Computed values

Task: estimate the HLE17 result for a neutral O interstitial in V₂OF₄ [P1̄, triclinic] (periodic cell with 28 atoms).
Answer: total spin moment per cell 14 Bohr magnetons and largest local magnetic moment (spin contribution) 2.173 Bohr magnetons

Task: estimate the r2SCAN+rVV10 result for Rh-site Pd in MnRh₂S₄ [I4₁/amd, tetragonal] (sublattice concentration 1/8) (remark: doubtful).
Answer: total spin moment per cell 0.000 Bohr magnetons and largest local magnetic moment (spin contribution) 4.134 Bohr magnetons

Q: What does HLE16 give for S-site P in BeZnS₂ [P4̄m2, tetragonal] (sublattice concentration 1/16)?
A: The total spin moment per cell is 0.999 Bohr magnetons and the largest local magnetic moment (spin contribution) is 0.362 Bohr magnetons.

Q: What does SOGGA11 give for Cr-site Au in BaCrP₂O₇ [P1̄, triclinic] (sublattice concentration 1/4)?
A: The total spin moment per cell is 11 Bohr magnetons and the largest local magnetic moment (spin contribution) is 3.745 Bohr magnetons.